We ran r2SCAN+rVV10 on Sc3Ag2AsTe4 (space group #166) and found that its mass density is 6.29 g/cm³, its energy relative to the most stable decomposition products is 22 meV/atom and its cohesive energy is 4.25 eV per atom.
We ran r2SCAN+rVV10 on Sc6Ca2S9 (space group #162) and found that its mass density is 3.14 g/cm³, its energy relative to the most stable decomposition products is 23 meV/atom, its cohesive energy is 5.65 eV per atom and its DOS at E_F is 0.33 per eV per atom.
When Sr3Nb4O8Te (space group P21/m) is calculated with r²SCAN, the mass density is 5.90 g/cm³, the energy relative to the most stable decomposition products is 34 meV/atom and the cohesive energy is 6.26 eV per atom.
When WBaO3F2 (space group #4) is calculated with r²SCAN, the mass density is 5.86 g/cm³, the energy relative to the most stable decomposition products is 30 meV/atom and the cohesive energy is 6.00 eV per atom.
We ran r2SCAN+U on trirutile nickel tantalate and found that its mass density is 8.41 g/cm³ and its energy relative to the most stable decomposition products is -35 meV/atom.
We ran r²SCAN on Cu3ZnS3Cl (space group R3m) and found that its mass density is 4.34 g/cm³, its energy relative to the most stable decomposition products is 49 meV/atom, its cohesive energy is 3.44 eV per atom and its DOS at E_F is 0.71 per eV per atom.
When FeVO4 (space group C2/m) is calculated with r2SCAN+U, the mass density is 4.05 g/cm³ and the energy relative to the most stable decomposition products is 28 meV/atom. Experiment gives FeVO4 (P-1) a density of 3.6 g/cm³.
When LiSm3SnSe3S4 (space group P63) is calculated with r²SCAN, the mass density is 5.64 g/cm³ and the energy relative to the most stable decomposition products is 26 meV/atom.
When Bi2OS2 (space group #129) is calculated with r²SCAN, the mass density is 7.50 g/cm³, the energy relative to the most stable decomposition products is -7 meV/atom and the cohesive energy is 3.41 eV per atom.
We ran r2SCAN+rVV10 on ordered GeSe0.5S0.5 (space group #31) and found that its mass density is 4.75 g/cm³, its energy relative to the most stable decomposition products is 31 meV/atom and its cohesive energy is 3.72 eV per atom.
We ran r²SCAN on Cu2Ba3Li2KPo2Te6 (space group #35) and found that its mass density is 5.97 g/cm³, its energy relative to the most stable decomposition products is 50 meV/atom, its cohesive energy is 3.37 eV per atom and its DOS at E_F is 0.10 per eV per atom.
We ran r²SCAN on AgBa2Li3Te4 (space group #26) and found that its mass density is 5.11 g/cm³ and its cohesive energy is 3.46 eV per atom.
We ran r2SCAN+rVV10 on magnesium monoiodide (MgI) (space group #194) and found that its mass density is 3.44 g/cm³, its energy relative to the most stable decomposition products is 218 meV/atom and its cohesive energy is 2.33 eV per atom.
When BeNiZrB (space group #63) is calculated with r²SCAN, the mass density is 6.15 g/cm³, the cohesive energy is 5.56 eV per atom and the DOS at E_F is 0.564 per eV per atom.
When Ti2N2F (space group #139) is calculated with r²SCAN, the mass density is 4.51 g/cm³, the energy relative to the most stable decomposition products is -27 meV/atom, the cohesive energy is 6.29 eV per atom and the DOS at E_F is 0.39 per eV per atom.
We ran HSE06 on ordered Hf0.875Ti0.125O2 (space group #1) and found that its mass density is 9.73 g/cm³ and its energy relative to the most stable decomposition products is 46 meV/atom.
When MoNaSbO4F2 (space group #113) is calculated with r2SCAN+rVV10, the mass density is 4.59 g/cm³, the energy relative to the most stable decomposition products is 28 meV/atom and the cohesive energy is 4.81 eV per atom.
We ran r²SCAN on MoSc2GeC (space group #63) and found that its mass density is 5.70 g/cm³, its cohesive energy is 5.66 eV per atom and its DOS at E_F is 0.608 per eV per atom.
When LaSeS (space group #62) is calculated with r²SCAN, the mass density is 5.62 g/cm³, the energy relative to the most stable decomposition products is 9 meV/atom and the cohesive energy is 5.23 eV per atom.
We ran r²SCAN on PtSi2 (space group #64) and found that its mass density is 8.97 g/cm³, its energy relative to the most stable decomposition products is 58 meV/atom, its cohesive energy is 5.40 eV per atom and its DOS at E_F is 0.18 per eV per atom.
When MoTi2Zr2 (space group #166) is calculated with r²SCAN, the mass density is 6.47 g/cm³, the energy relative to the most stable decomposition products is 42 meV/atom, the cohesive energy is 5.29 eV per atom and the DOS at E_F is 0.87 per eV per atom.
We ran r2SCAN+rVV10 on Al6(C3H8N6)F20·2H2O (space group #42) and found that its mass density is 2.57 g/cm³ and its cohesive energy is 4.84 eV per atom.
We ran r2SCAN+rVV10 on CH2O2F2·HF (space group #2) and found that its mass density is 2.16 g/cm³ and its cohesive energy is 4.06 eV per atom.
We ran r2SCAN+U on FeInO3 (space group Pnma) and found that its mass density is 6.69 g/cm³ and its energy relative to the most stable decomposition products is 59 meV/atom.
We ran r2SCAN+U on scheelite-type LuVO4 (space group I41/a) and found that its mass density is 7.09 g/cm³ and its energy relative to the most stable decomposition products is 19 meV/atom. In experiments on LuVO4 (zircon type, I41/amd), the density is 6.23 g/cm³.
We ran r²SCAN on AlS (space group Pnnm) and found that its mass density is 2.06 g/cm³, its energy relative to the most stable decomposition products is 44 meV/atom and its cohesive energy is 4.27 eV per atom.
When PdCa2Na7 (space group #63) is calculated with r²SCAN, the mass density is 1.64 g/cm³, the energy relative to the most stable decomposition products is 25 meV/atom, the cohesive energy is 1.72 eV per atom and the DOS at E_F is 0.49 per eV per atom.
We ran r2SCAN+rVV10 on Al9O12(NO2)F2 (space group P-1) and found that its mass density is 3.54 g/cm³, its energy relative to the most stable decomposition products is 50 meV/atom and its cohesive energy is 6.15 eV per atom.
When AlCdSbTe (space group #160) is calculated with r2SCAN+rVV10, the mass density is 5.11 g/cm³, the energy relative to the most stable decomposition products is 15 meV/atom and the cohesive energy is 2.96 eV per atom.
We ran r2SCAN+rVV10 on CdCs2GeS4 (space group #29) and found that its mass density is 4.06 g/cm³, its energy relative to the most stable decomposition products is 31 meV/atom and its cohesive energy is 3.44 eV per atom.
When Al2NdLaO6 (space group #155) is calculated with r²SCAN, the mass density is 6.68 g/cm³ and the energy relative to the most stable decomposition products is 3 meV/atom.
We ran r²SCAN on Be3IrNi (space group #107) and found that its mass density is 9.66 g/cm³, its energy relative to the most stable decomposition products is 83 meV/atom, its cohesive energy is 5.09 eV per atom and its DOS at E_F is 0.30 per eV per atom.